First-principles data

Formula & Space group & System & Functional & Remark & Result \\
\hline
zinc-blende cadmium sulfide & #216 & Cd-site Mg (Mg$_{Cd}$), chemical potentials referenced to the elemental phases & HSE06 hybrid DFT & not checked against measurements & defect formation energy E^f for a mid-gap Fermi level -1.58 eV; favoured charge state with the Fermi energy at the middle of the band gap 0.00 e; defect formation energy at the valence band maximum (q = 0) -1.58 eV \\
orthorhombic disilicon dinitride oxide & #36 & P interstitial (P$_{i}$), chemical potentials referenced to the elemental phases & HSE06 hybrid DFT & a lower state may be missing; not checked against measurements & defect formation energy E^f for a mid-gap Fermi level 5.05 eV; favoured charge state with the Fermi energy at the middle of the band gap 0.00 e; defect formation energy at the valence band maximum (q = +3) -0.01 eV; defect formation energy at the valence band maximum (q = +2) 0.71 eV; defect formation energy at the valence band maximum (q = +1) 2.32 eV; defect formation energy at the valence band maximum (q = 0) 5.05 eV \\
w-aluminum nitride & - & Al-site Ag (Ag$_{Al}$), chemical potentials referenced to the elemental phases & r2SCAN with HSE06 band edges & not converged with the cell's size; not checked against measurements & defect formation energy E^f for a mid-gap Fermi level 7.39 eV; favoured charge state with the Fermi energy at the middle of the band gap -2 e \\
monoclinic zirconia & #14 & O-site As (As$_{O}$), at the 4e position with 3 Zr and 1 O nearest neighbours, average bond length 2.21 Å, with elemental reservoirs & r2SCAN with HSE06 band edges & not checked against measurements & defect formation energy E^f for a mid-gap Fermi level 7.69 eV; favoured charge state with the Fermi energy at the middle of the band gap 3 e \\